Relaxed structures from a DFT study of the aqueous equilibrium [La(C4H4O6)(H2O)7]⁺ ⇌ [La(C4H3O6)(H2O)6] + H2O + H⁺; ligand, in any protonation state: L-tartrate

They can include metastable forms and fragments. Learned potentials proposed many of the starting structures.

A dissolved species (4 C, 15 H, 1 La and 12 O atoms, singlet), relaxed in B3LYP-D4 in a continuum of water:
32
pbc="F F F"
La -0.708 -0.231 0.089
O 0.385 1.546 1.695
C 1.342 2.209 1.166
O 2.12 2.961 1.792
C 1.533 1.995 -0.359
O 0.348 1.636 -0.978
C 2.586 0.87 -0.529
O 2.034 -0.321 0.046
C 2.917 0.641 -2.017
O 2.588 -0.485 -2.504
O 3.493 1.566 -2.63
H 1.978 2.923 -0.767
H 3.521 1.138 -0.009
O -2.615 0.536 -1.594
O -2.423 1.394 1.396
O 0.127 -2.764 0.313
O -0.307 -0.92 2.685
O -2.927 -1.709 0.626
O -0.048 -1.175 -2.318
H 2.198 -1.032 -0.605
H -3.523 0.563 -1.254
H -2.669 0.033 -2.422
H -2.993 0.965 2.053
H -1.756 1.879 1.914
H -0.189 -3.39 -0.356
H -0.071 -3.182 1.166
H -1.105 -1.032 3.225
H 0.047 -0.044 2.93
H -2.901 -2.231 1.443
H -3.773 -1.234 0.662
H -0.123 -2.135 -2.43
H 0.915 -0.97 -2.431

A dissolved species (4 C, 11 H, 1 La and 10 O atoms, singlet), relaxed in B3LYP-D4 in a continuum of water:
26
pbc="F F F"
La -0.678 -0.327 -0.925
O 2.824 1.397 0.536
C 2.194 1.436 1.637
O 2.281 2.336 2.5
C 1.254 0.252 1.942
O 1.336 -0.736 0.905
C -0.222 0.714 2.008
O -0.595 1.275 0.794
C -1.083 -0.537 2.332
O -1.56 -1.15 1.315
O -1.237 -0.895 3.519
H 1.562 -0.189 2.905
H -0.313 1.415 2.858
O 1.534 0.818 -1.79
O -1.645 1.52 -2.541
O 0.337 -2.756 -1.178
O -3.127 -1.064 -1.585
H 2.173 -0.573 0.432
H 1.428 1.626 -2.314
H 2.038 1.085 -0.976
H -1.03 2.098 -3.02
H -2.339 1.295 -3.181
H 0.636 -3.039 -2.056
H 1.086 -2.928 -0.584
H -3.543 -1.746 -1.033
H -3.31 -1.329 -2.5

A dissolved species (4 C, 15 H, 1 La and 12 O atoms, singlet), relaxed in B3LYP-D4 in a continuum of water:
32
pbc="F F F"
La -0.753 -0.664 0.059
O 2.891 3.375 -0.547
C 2.615 2.172 -0.353
O 2.959 1.19 -1.075
C 1.767 1.83 0.897
O 1.613 0.417 1.022
C 0.366 2.459 0.839
O -0.361 1.955 -0.284
C -0.422 2.049 2.1
O -1.121 0.992 1.994
O -0.287 2.739 3.128
H 2.293 2.235 1.778
H 0.453 3.553 0.793
O -1.392 -2.703 -1.57
O 1.272 -2.418 0.119
O -0.945 -2.32 2.294
O -2.37 0.317 -1.797
O 0.895 -0.368 -2.055
O -2.918 -1.465 0.851
H 2.258 0.023 0.402
H 0.009 2.292 -1.115
H -0.68 -3.331 -1.768
H -2.125 -3.248 -1.243
H 1.702 -2.48 -0.749
H 1.024 -3.328 0.344
H -1.882 -2.173 1.964
H -0.741 -3.248 2.105
H -2.003 1.019 -2.356
H -2.724 -0.342 -2.415
H 1.649 0.2 -1.763
H 0.504 0.092 -2.812
H -3.546 -0.823 1.213

A dissolved species (4 C, 13 H, 1 La and 11 O atoms, singlet), relaxed in B3LYP-D4 in a continuum of water:
29
pbc="F F F"
La 1.044 0.376 0.796
O -3.866 -0.725 -1.02
C -3.315 0.113 -1.789
O -3.803 1.205 -2.171
C -1.912 -0.274 -2.306
O -1.581 -1.573 -1.806
C -0.859 0.777 -1.893
O -0.8 0.962 -0.523
C 0.519 0.403 -2.501
O 1.48 0.242 -1.672
O 0.633 0.293 -3.74
H -1.959 -0.311 -3.407
H -1.158 1.706 -2.424
O 2.26 2.478 1.845
O 1.112 -1.246 2.915
O 0.337 -2.033 0.053
O 3.547 -0.474 0.513
O -0.732 1.407 2.51
H -2.382 -1.824 -1.293
H 1.875 2.887 2.636
H 3.214 2.435 2.017
H 1.106 -0.824 3.789
H 0.439 -1.943 2.968
H -0.081 -2.596 0.722
H -0.356 -1.884 -0.644
H 3.889 -1.086 1.184
H 3.762 -0.886 -0.339
H -1.646 1.384 2.184
H -0.769 1.012 3.396

A dissolved species (4 C, 19 H, 1 La and 14 O atoms, singlet), relaxed in B3LYP-D4 in a continuum of water:
38
pbc="F F F"
La 0.695 0.54 1.063
O -1.114 -2.441 -0.677
C -1.972 -1.656 -1.17
O -2.876 -1.055 -0.532
C -1.886 -1.387 -2.685
O -0.865 -2.146 -3.294
C -1.694 0.133 -2.967
O -2.862 0.843 -2.603
C -0.443 0.661 -2.239
O -0.612 1.074 -1.054
O 0.67 0.6 -2.823
H -2.865 -1.653 -3.121
H -1.553 0.253 -4.05
O 1.476 -1.358 -0.672
O 0.201 0.435 3.705
O 0.231 3.255 1.155
O 3.143 -0.361 1.932
O 2.302 1.595 -0.82
O -1.935 0.527 1.506
O 2.317 2.097 2.227
O -0.145 -1.892 1.83
H -0.46 -2.682 -2.588
H -3.128 0.519 -1.719
H 1.567 -0.915 -1.534
H 0.651 -1.883 -0.765
H 0.981 0.54 4.271
H -0.151 -0.444 3.922
H 1.083 3.136 1.667
H -0.438 3.496 1.814
H 3.779 -0.499 1.214
H 3.158 0.621 2.129
H 1.847 1.295 -1.647
H 3.196 1.223 -0.861
H -2.334 -0.082 0.835
H -2.168 0.149 2.367
H 2.233 2.199 3.186
H -0.603 -2.214 1.014
H 0.577 -2.521 1.981

A dissolved species (4 C, 15 H, 1 La and 12 O atoms, singlet), relaxed in B3LYP-D4 in a continuum of water:
32
pbc="F F F"
La -0.524 -0.376 0.543
O 0.521 1.717 1.603
C 1.033 2.557 0.79
O 1.715 3.551 1.124
C 0.802 2.255 -0.714
O -0.373 1.547 -0.913
C 2.008 1.412 -1.199
O 2.009 0.19 -0.45
C 1.898 1.112 -2.707
O 1.98 2.078 -3.497
O 1.744 -0.106 -3.032
H 0.83 3.218 -1.259
H 2.951 1.958 -1.026
O -2.758 0.43 -0.858
O 0.148 -1.049 3.063
O -2.286 -2.399 0.728
O 1.117 -2.498 0.649
O -2.363 0.644 2.185
O -0.359 -1.434 -1.899
H 2.135 -0.522 -1.106
H -2.921 -0.121 -1.639
H -2.15 1.138 -1.168
H 1.021 -1.469 3.116
H 0.199 -0.293 3.669
H -2.327 -2.83 1.597
H -3.206 -2.17 0.52
H 1.452 -2.766 -0.221
H 0.737 -3.304 1.031
H -2.073 0.763 3.103
H -3.195 0.148 2.248
H 0.405 -0.995 -2.353
H -0.17 -2.383 -1.93

A dissolved species (4 C, 13 H, 1 La and 11 O atoms, singlet), relaxed in B3LYP-D4 in a continuum of water:
29
pbc="F F F"
La -0.629 0.729 0.286
O 1.271 0.53 1.973
C 2.251 -0.21 1.616
O 3.191 -0.559 2.361
C 2.198 -0.724 0.152
O 1.501 0.15 -0.669
C 1.481 -2.097 0.178
O 0.156 -1.879 0.682
C 1.421 -2.713 -1.234
O 0.267 -2.852 -1.744
O 2.504 -3.041 -1.767
H 3.238 -0.899 -0.181
H 2.02 -2.799 0.836
O -0.668 2.965 1.707
O 0.445 2.406 -1.54
O -2.528 -0.593 1.594
O -2.77 1.962 -0.732
O -1.347 -0.651 -1.84
H -0.439 -2.378 0.089
H 0.166 3.187 2.15
H -0.956 3.786 1.277
H 1.247 1.846 -1.449
H 0.696 3.28 -1.204
H -2.385 -1.546 1.71
H -3.438 -0.51 1.267
H -3.176 2.648 -0.177
H -2.648 2.382 -1.598
H -0.801 -1.478 -1.857
H -2.27 -0.942 -1.887

A dissolved species (4 C, 15 H, 1 La and 12 O atoms, singlet), relaxed in B3LYP-D4 in a continuum of water:
32
pbc="F F F"
La -0.545 -0.43 0.483
O 0.502 1.664 1.535
C 1.022 2.497 0.718
O 1.713 3.486 1.048
C 0.789 2.191 -0.785
O -0.387 1.484 -0.98
C 1.993 1.344 -1.269
O 1.995 0.127 -0.512
C 1.875 1.035 -2.774
O 1.955 1.996 -3.57
O 1.715 -0.184 -3.091
H 0.818 3.152 -1.332
H 2.937 1.89 -1.103
O -2.734 0.315 -1.004
O 0.031 -1.054 3.051
O -2.334 -2.393 0.803
O 1.134 -2.54 0.782
O -2.4 0.635 2.105
O -0.331 -1.569 -1.913
H 2.119 -0.587 -1.166
H -2.168 1.086 -1.233
H -3.441 0.672 -0.446
H 0.796 -1.65 3.003
H 0.324 -0.308 3.597
H -2.478 -2.693 1.714
H -3.222 -2.212 0.456
H 1.932 -2.494 0.231
H 0.738 -3.401 0.574
H -2.615 0.083 2.873
H -2.062 1.463 2.482
H -0.073 -2.503 -1.892
H 0.406 -1.104 -2.385

A dissolved species with 12 outer waters (4 C, 39 H, 1 La and 24 O atoms, singlet), relaxed in B3LYP-D4 in a continuum of water:
68
pbc="F F F"
La -0.168 -0.673 0.207
O 0.626 1.637 1.08
C 1.466 2.275 0.364
O 2.094 3.292 0.734
C 1.718 1.677 -1.037
O 0.602 0.975 -1.486
C 2.927 0.721 -0.918
O 2.569 -0.289 0.026
C 3.267 0.111 -2.288
O 3.11 -1.141 -2.414
O 3.678 0.892 -3.176
H 2.005 2.503 -1.712
H 3.813 1.275 -0.564
O -2.009 -1.082 -1.709
O -2.358 0.904 0.573
O 1.306 -2.581 1.353
O -0.702 -0.467 2.831
O -1.694 -2.8 0.822
O 0.73 -2.294 -1.701
H 2.913 -1.137 -0.307
H -2.897 -1.139 -1.284
H -1.852 -1.946 -2.121
H -2.314 1.383 1.414
H -2.185 1.579 -0.15
H 0.735 -3.347 1.52
H 1.569 -2.251 2.249
H -1.467 -1.023 3.112
H -0.876 0.454 3.127
H -2.067 -2.71 1.732
H -2.466 -2.887 0.243
H 0.923 -3.187 -1.378
H 1.606 -1.919 -1.964
O -4.308 -0.784 -0.166
H -5.014 -0.331 -0.652
H -3.713 -0.064 0.171
O -1.628 2.442 -1.457
H -0.752 1.951 -1.476
H -2.091 2.086 -2.243
O -0.638 2.264 3.314
H -0.173 2.163 2.437
H -1.41 2.822 3.137
O 0.201 1.333 -4.104
H 0.913 0.929 -4.647
H 0.43 1.149 -3.15
O 1.748 -1.302 3.707
H 0.835 -0.954 3.555
H 1.702 -1.789 4.544
O 1.885 3.725 3.434
H 1.96 3.609 2.452
H 1.007 3.348 3.637
O 3.754 1.912 4.353
H 3.078 2.572 4.059
H 3.86 2.075 5.302
O -5.182 -1.682 2.298
H -5.643 -0.939 2.715
H -4.939 -1.361 1.395
O -2.464 0.868 -3.728
H -1.532 1.006 -4.025
H -2.381 0.136 -3.081
O 2.404 0.338 -5.563
H 2.386 -0.641 -5.509
H 2.968 0.58 -4.79
O -2.735 -2.228 3.288
H -3.672 -2.021 3.027
H -2.782 -2.86 4.021
O 2.648 -2.37 -4.817
H 2.863 -1.951 -3.946
H 1.813 -2.837 -4.665

A dissolved species with 12 outer waters (4 C, 39 H, 1 La and 24 O atoms, singlet), relaxed in B3LYP-D4 in a continuum of water:
68
pbc="F F F"
La -0.254 -0.126 0.073
O 0.714 1.909 1.293
C 1.555 2.646 0.7
O 2.113 3.645 1.221
C 1.883 2.216 -0.746
O 0.745 1.665 -1.333
C 3.014 1.168 -0.664
O 2.548 0.067 0.13
C 3.424 0.645 -2.054
O 3.373 -0.607 -2.217
O 3.786 1.485 -2.914
H 2.275 3.088 -1.298
H 3.905 1.617 -0.194
O -1.947 0.101 -1.971
O -2.201 1.589 0.838
O 0.584 -2.542 0.799
O -0.301 -0.307 2.801
O -2.428 -1.671 0.63
O 0.745 -1.376 -2.11
H 2.866 -0.738 -0.328
H -2.784 0.533 -1.745
H -1.518 0.677 -2.663
H -1.971 1.893 1.748
H -1.99 2.345 0.231
H 0.4 -3.163 0.061
H 0.012 -2.84 1.539
H -0.664 0.546 3.133
H 0.673 -0.273 2.97
H -2.235 -2.169 1.457
H -3.246 -1.14 0.78
H 0.604 -2.345 -2.013
H 1.719 -1.232 -2.114
O 0.697 -0.606 -4.863
H 1.611 -0.278 -5.038
H 0.72 -0.969 -3.952
O -1.253 3.407 -0.943
H -1.756 3.476 -1.767
H -0.5 2.775 -1.147
O -0.483 1.613 -3.668
H 0.13 1.705 -2.885
H -0.082 0.897 -4.212
O -4.478 0.135 0.729
H -5.006 0.256 1.532
H -3.748 0.8 0.792
O 3.191 0.512 -5.39
H 3.49 0.855 -4.507
H 3.862 -0.14 -5.643
O 0.552 4.143 3.454
H 1.169 3.965 2.696
H 1.112 4.126 4.245
O -1.301 -2.814 2.833
H -0.996 -1.918 3.106
H -1.535 -3.316 3.647
O -0.099 -3.911 -1.532
H 0.051 -4.746 -1.999
H -1.025 -3.618 -1.744
O -2.507 -2.729 -1.882
H -2.298 -1.855 -2.267
H -2.579 -2.5 -0.924
O 2.444 -0.212 2.905
H 2.576 -0.093 1.937
H 2.86 -1.062 3.113
O -1.988 -4.321 5.052
H -2.809 -4.025 5.476
H -1.326 -4.292 5.761
O -1.389 2.182 3.425
H -0.696 2.891 3.475
H -2.011 2.361 4.146

A dissolved species with 12 outer waters (4 C, 37 H, 1 La and 23 O atoms, singlet), relaxed in B3LYP-D4 in a continuum of water:
65
pbc="F F F"
La -0.512 0.102 -0.111
O 1.627 0.58 1.247
C 2.559 -0.283 1.136
O 3.552 -0.363 1.894
C 2.391 -1.304 -0.018
O 1.615 -0.756 -1.037
C 1.685 -2.558 0.544
O 0.441 -2.096 1.062
C 1.54 -3.611 -0.576
O 0.368 -3.881 -1.008
O 2.591 -4.138 -0.99
H 3.399 -1.601 -0.358
H 2.292 -3.01 1.346
O -1.429 2.026 1.49
O 0.337 2.085 -1.584
O -2.452 -1.121 1.237
O -2.576 1.025 -1.595
O -1.332 -1.887 -1.627
H -0.173 -2.843 1.247
H -0.636 2.532 1.795
H -1.916 2.628 0.88
H 1.286 1.944 -1.82
H 0.291 2.983 -1.182
H -3.181 -1.213 0.584
H -2.797 -0.552 1.964
H -2.613 1.989 -1.403
H -2.23 0.906 -2.505
H -0.757 -2.665 -1.398
H -2.256 -2.115 -1.42
O 2.885 1.251 -2.125
H 2.459 0.438 -1.697
H 3.507 1.588 -1.463
O 1.025 3.141 1.939
H 1.4 2.256 1.715
H 1.499 3.417 2.761
O 2.476 3.608 4.214
H 2.912 2.717 4.214
H 3.197 4.242 4.084
O 0.126 4.485 -0.246
H 0.534 4.137 0.587
H 0.644 5.259 -0.51
O 3.49 1.076 4.194
H 3.513 0.583 3.33
H 4.369 0.954 4.581
O -1.252 -0.177 -3.78
H -1.312 -0.907 -3.12
H -1.76 -0.483 -4.546
O -1.281 -4.273 1.174
H -0.869 -4.314 0.283
H -2.147 -3.861 1.03
O -4.058 -1.225 -0.992
H -3.749 -0.333 -1.271
H -5.022 -1.222 -1.083
O 0.044 -5.59 -3.102
H -0.913 -5.584 -3.246
H 0.185 -4.975 -2.337
O -3.041 0.692 3.237
H -2.495 1.311 2.695
H -3.926 1.086 3.261
O -2.465 3.597 -0.537
H -1.618 4.099 -0.534
H -3.171 4.253 -0.442
O 1.471 -1.584 -3.585
H 0.672 -1.104 -3.863
H 1.553 -1.356 -2.619

A dissolved species with 12 outer waters (4 C, 37 H, 1 La and 23 O atoms, singlet), relaxed in B3LYP-D4 in a continuum of water:
65
pbc="F F F"
La -0.192 0.329 -0.663
O 1.866 0.527 0.889
C 2.876 -0.2 0.569
O 3.839 -0.437 1.325
C 2.817 -0.825 -0.843
O 1.986 -0.111 -1.685
C 2.277 -2.269 -0.676
O 0.946 -2.166 -0.151
C 2.274 -2.991 -2.036
O 1.134 -3.244 -2.544
O 3.378 -3.266 -2.544
H 3.858 -0.905 -1.209
H 2.906 -2.842 0.024
O -0.608 2.596 0.542
O 0.948 2.215 -2.293
O -1.798 -0.705 1.141
O -2.61 1.044 -1.515
O -0.796 -1.245 -2.71
H 0.379 -2.734 -0.706
H -0.587 2.603 1.527
H 0.046 3.269 0.249
H 1.69 1.566 -2.229
H 1.197 2.974 -1.72
H -1.321 -1.385 1.677
H -2.513 -1.147 0.616
H -3.091 1.75 -1.01
H -2.437 1.36 -2.425
H -0.056 -1.895 -2.757
H -1.604 -1.809 -2.681
O -0.651 2.403 3.292
H -0.378 3.124 3.878
H -0.047 1.641 3.483
O 0.926 0.19 3.412
H 1.218 0.33 2.476
H 1.79 0.193 3.883
O 1.478 4.16 -0.387
H 2.029 3.874 0.387
H 1.531 5.126 -0.427
O -3.758 -1.351 -0.612
H -3.472 -0.521 -1.052
H -3.491 -2.057 -1.241
O -3.114 1.376 2.42
H -2.36 1.843 2.838
H -2.685 0.589 2.011
O -2.817 -3.124 -2.504
H -2.192 -3.875 -2.327
H -3.329 -3.374 -3.288
O 3.649 0.16 4.002
H 3.998 1.052 4.146
H 3.748 0.002 3.028
O -0.907 -4.958 -1.924
H -0.107 -4.43 -2.158
H -0.864 -5.75 -2.482
O 2.705 3.02 1.759
H 2.199 3.264 2.55
H 2.395 2.11 1.538
O -1.198 1.296 -3.973
H -1.047 0.357 -3.74
H -0.465 1.757 -3.516
O -0.018 -2.299 2.487
H 0.356 -1.509 2.939
H 0.47 -2.346 1.638
O -3.891 2.733 0.17
H -4.856 2.664 0.113
H -3.648 2.275 1.017
